According to r2SCAN+rVV10, the cesium rhodium arsenide CsRh₂As₂ in No. 139 (wavelength: 633, thickness: 10) has a smallest principal value of ħω_p of 1.50 eV, a reflectivity at 633 nm of 33 %, a LSPR quality factor −ε′/ε″ (λ = 633 nm) of 0.00, a lightness index L* of 69, a CIELAB a* of -5 and a CIE 1976 colour parameter b* of 0.00.
According to DFT-r2SCAN, the terbium rhodium phosphide TbRh₂P₂ in No. 129 has a formation energy of -1.21 eV/atom.